First-principles data

crystal; space group; functional; DOS at the Fermi level (SOC included) [per eV per atom]; cohesive energy with SOC [eV atom⁻¹]
trigonal Hf3ZrAl8; P3m1, #156; r2SCAN; 0.26; 4.90
monoclinic HfZn11Al; C2/m, #12; r2SCAN; 0.22; 2.07